{"formula": "TiSi (titanium monosilicide)", "sg": "Pnma, no. 62", "case": "Br bound to the Ti vacancy", "xc": "RPBE on rescaled r²SCAN geometries", "remark": "not checked against measurements; the lowest interstitial has a host atom off its site, which may take a high barrier to reach; in the undisturbed crystal it would dissolve less, bind to vacancies more strongly and perhaps move faster; the small cell strains the interstitial, raising its energy", "common logarithm of the vacancy content per matrix atom that puts half of the Br in Br–vacancy complexes at 100 °C": -59.2, "common logarithm of the vacancy content per matrix atom that puts half of the Br in Br–vacancy complexes at 400 °C": -32.8, "common logarithm of the vacancy content per matrix atom that puts half of the Br in Br–vacancy complexes at 800 °C": -20.6}
{"formula": "Ru2Al3", "sg": "I4/mmm", "case": "Br trapped at a vacancy of Ru", "xc": "DFT (r2SCAN)", "remark": "not checked against measurements; the small cell strains the interstitial, raising its energy", "common logarithm of the vacancy content per matrix atom that puts half of the Br in Br–vacancy complexes at 100 °C": -61.3, "common logarithm of the vacancy content per matrix atom that puts half of the Br in Br–vacancy complexes at 400 °C": -34.3, "common logarithm of the vacancy content per matrix atom that puts half of the Br in Br–vacancy complexes at 800 °C": -21.7}